Formula & Space group & Method & Result \\
\hline
Mn₂Al & Cmcm & r2SCAN meta-GGA & interband ε2 (0.5 eV) 36; interband ε2 (0.75 eV) 30; interband ε2 (1 eV) 32; interband ε2 (1.25 eV) 23; interband ε2 (1.5 eV) 20; interband ε2 (2 eV) 19 \\
SrCa₂Ag₂Sn₂ & R-3m & r2SCAN meta-GGA & reflectance (450 nm) 51 %; reflectance (550 nm) 54 %; reflectance (633 nm) 51 %; reflectance (650 nm) 50 % \\